[rev-vdW-DF2] interstitial N atom beneath the Ru(10-10) surface, weakest-bound N at 4.3 atoms/nm² (3/cell), most stable subsurface site at depth ≤ 2.15 Å, others still adsorbed: maximal host-lattice displacement u_max produced jointly by all N atoms in the cell = 0.82 Å, N-induced host strain energy (supercell total for all N atoms) = 2.02 eV
[rev-vdW-DF2] atomic O on the W(100) surface, 1.2 O atoms/nm², most stable site: maximum relaxation distance of any host atom = 0.12 Å, E_strain(host) = 0.19 eV
[rev-vdW-DF2] transition state for diffusion of O into the N-terminated ε-TaN(10-11) surface, 1.2 O atoms per nm², between the lowest-energy surface and subsurface (depth ≤ 2.15 Å) sites: maximum relaxation distance of any host atom = 0.32 Å, E_strain(host) = 1.22 eV
[rev-vdW-DF2] F at a subsurface interstitial site of Si-terminated tetragonal WSi2(112), weakest-bound F at 4.8 atoms/nm² (4/cell), most stable subsurface site at depth ≤ 2.15 Å, others still adsorbed (remark: a host atom moved far off its site): maximal host-lattice displacement u_max produced jointly by all F atoms in the cell = 1.27 Å, F-induced host strain energy (supercell total for all F atoms) = 1.92 eV
[rev-vdW-DF2] subsurface interstitial O under the Co/Si-terminated CoSi2(110) surface, the most weakly bound atom of an adsorbed layer of 9.9 O atoms/nm² (8 per cell), with the others left on the surface, most stable site 2.15 to 4.3 Å deep: maximal host-lattice displacement u_max produced jointly by all O atoms in the cell = 0.95 Å, O-induced host strain energy (supercell total for all O atoms) = 6.41 eV
[rev-vdW-DF2] interstitial P atom beneath the Mo(110) surface, 1.8 P/nm², most stable site at a depth of 2.15–4.3 Å (remark: in this small cell a structure with slid planes lies lower): maximum relaxation distance of any host atom = 0.57 Å, E_strain(host) = 3.89 eV
[rev-vdW-DF2] the transition state for diffusion of O into the Si-terminated tetragonal MoSi2(112) surface, the most weakly bound atom of an adsorbed layer of 9.7 O atoms/nm² (8 per cell), with the others left on the surface, between its most stable site on the surface and that up to 2.15 Å deep (remark: the layer reconstructs the surface, and other reconstructions may be lower): maximal host-lattice displacement u_max produced jointly by all O atoms in the cell = 1.82 Å, O-induced host strain energy (supercell total for all O atoms) = 5.39 eV